AgI (F-43m): theory against experiment

Lattice constant a. Experiment gives 6.495 Å (miersite, sphalerite type, 298 K, X-ray diffraction), 6.496 Å (miersite, sphalerite type, 298 K, X-ray diffraction) and 6.473 Å (sphalerite, 298 K). Calculations give 6.625 Å with HSE, 6.769 Å with B3LYP, 6.351 Å with DFT-LDA, 6.479 Å with revPBE+D3, 6.448 Å with GGA-PBEsol, 6.624 Å with GGA-PBE, 6.497 Å with PBE+D3(BJ), 6.539 Å with r²SCAN+D4, 6.62 Å with PBE0, 6.792 Å with RPBE, 6.503 Å with PBE+D3, 6.576 Å with r²SCAN, 6.594 Å with r²SCAN0 and 6.495 Å with HSEsol.

Static dielectric constant. Experiment gives 10 (sphalerite) and 7 (zinc blende). Calculations give 7.497 with GGA-PBE, 8.03 with revPBE, 8.49 with BLYP, 7.2 with GGA-PBEsol, 6.7 with revPBE+D3, 6.47 with HSE, 8.35 with RPBE, 7.17 with B3LYP, 6.578 with r²SCAN, 7.27 with DFT-LDA, 6.37 with PBE0, 6.42 with r²SCAN+D4, 6.38 with r²SCAN+D3 and 6.19 with HSEsol.

Longitudinal speed of sound. In the lab it is 2.28 km/s (B3, polycrystal). Calculations give 2.582 km/s with PET-OMAD-S (machine-learned potential), 2.532 km/s with GGA-PBE, 2.711 km/s with GGA-PBEsol, 3.167 km/s with GFN1-xTB (tight binding) and 2.58 km/s with r²SCAN+rVV10.

Debye temperature. Measurements give 134 K (zincblende) and 130 K (zinc-blende, approximate rounded value, literature scatter up to 20%). Calculations give 94.48 K with PET-OMAD-S (machine-learned potential), 108.2 K with GGA-PBE, 88 K with r²SCAN+rVV10, 134.2 K with GFN1-xTB (tight binding) and 110 K with GGA-PBEsol.

Band gap. In the lab it is 2.8 eV (zincblende) and 2.85 eV (γ). Calculations give 1.20 eV with GGA-PBEsol, 1.33 eV with AM05, 2.28 eV with HSE06, changed by as much as spin-orbit coupling changes the semilocal one, on the r²SCAN+rVV10 structure, 3.05 eV with an optimally tuned hybrid with spin-orbit coupling, 1.54 eV with vdW-DF, 2.36 eV with GW (G0W0@PBE), 1.34 eV with GGA-PBE, 2.93 eV with DD-r²SCANH with spin-orbit coupling, 1.82 eV with r²SCAN, 1.75 eV with r²SCAN+rVV10, 2.35 eV with HSEsol, 1.34 eV with PBE+D3, 1.06 eV with DFT-LDA and 3.14 eV with PBE0.

Bulk modulus. In the lab it is 24.3 GPa (zincblende). Calculations give 29 GPa with r²SCAN, 26.26 GPa with PET-OMat-S (machine-learned potential), 37.26 GPa with WC, 24.86 GPa with MACE-MPA-0 (machine-learned potential), 41.87 GPa with GFN1-xTB (tight binding), 34.43 GPa with GGA-PBEsol, 19.75 GPa with RPBE, 32 GPa with r²SCAN+rVV10, 26.01 GPa with GGA-PBE and 32.23 GPa with PET-OMAD-S (machine-learned potential).